* substitutional C on the O site plus added H near the a-SiO2/a-InGaZnO4 heterointerface (interface model 2), a-InGaZnO4 side of interface 1, d = 3.7 Å: TASK (remark: one site in one model; shallow levels aren't counted; the passivant doesn't stay bonded at the defect; includes a wider rearrangement of the stack; its depth differs with its charge) stable charge with the Fermi level at the VBM of amorphous InGaZnO4 7 e, stable charge with the Fermi level at the CBM of amorphous InGaZnO4 -1 e